First-principles data

* Cs₄MnRbS₄ in I222: PBE formation energy -0.98 eV/atom
* BaCeO₃ in Pm-3m: HSE06 calculated band gap 4.27 eV [experiment: BaCeO3 (Pnma): optical gap = 3.1 eV (powder, onset of absorption edge, air-annealed, optical transmission)]
* BaLiMnO₃ in Immm: r2SCAN+U volume 15.0 Å³/atom
* Li9BN4 in C2/c: r²SCAN volume 9.7 Å³/atom